DFT results

Ge(110) surface with each topmost Ge atom bonded to one F atom, etch step (*Ge)(*GeF)2GeF + H2O(g) → (*Ge)(*GeF)2Ge(OH) + HF(g) (H2O replacing F), 1.36 nm² supercell | transition-state theory on rev-vdW-DF2//r2SCAN+rVV10 (remark: r2SCAN+rVV10 missed its lab check on barriers; the products lie above the transition state; this method's largest rise lies between other states) | log10(r/s⁻¹) for barrier crossing per vacant site from the gas at 1 Torr and 25 °C: 4.4 | log10(r/s⁻¹) for barrier crossing per vacant site from the gas at 1 Torr and 250 °C: 3.0 | log10(r/s⁻¹) for barrier crossing per vacant site from the gas at 1 Torr and 600 °C: 2.3 | log10 of the rate constant in s⁻¹ for reaction from the adsorbed state at 25 °C: 7.2 | log10 of the rate constant in s⁻¹ for reaction from the adsorbed state at 250 °C: 9.1 | log10 of the rate constant in s⁻¹ for reaction from the adsorbed state at 600 °C: 10.1